Crystal  System  Theory  Remark  Result
CaTiO3 (perovskite, 8 f.u. cell, 6 Y in place of Ca, 6 Al in place of Ti)  one quasi-random cell, stress-free, space group Pm  r2SCAN+rVV10  not checked against measurements  fraction of O character at the top of the valence band 0.91; fraction of Y character at the top of the valence band 0.06; Ti character of the CBM 0.83; O character of the CBM 0.15
MgO with the sodium chloride structure  stress-free, space group Fm-3m  r2SCAN+rVV10  not checked against measurements  fraction of O character at the top of the valence band 0.98; O character of the CBM 0.51; Mg character of the CBM 0.49